DFT results

GeTi (P6₃/mmc, no. 194) by PET-OMAD-S (machine-learned potential) -> volume 20.9 Å³/atom
MoSi₆W₂ (C222, no. 21), (001)-plane biaxial strain: -2% by PET-OMat-S (machine-learned potential) (remark: without LO-TO splitting) -> highest zone-center phonon 420 cm-1